Compound; System; Theory; Remark; log10(k/s⁻¹) from the adsorbed state at 800 °C; log10(k/s⁻¹) from the adsorbed state at 1000 °C
Br-terminated Si(001)-(2×1) except at the reaction site; reaction SiH4(g) → SiH3* + H* (dissociative adsorption) at the two atoms of one dimer (bare Si and bare Si), lateral cell area of 2.36 nm²; transition-state theory on HSE06-D3(BJ)//r²SCAN+rVV10 with a CCSD(T) cluster correction; r2SCAN+rVV10 missed its lab check on barriers; 10.8; 11.0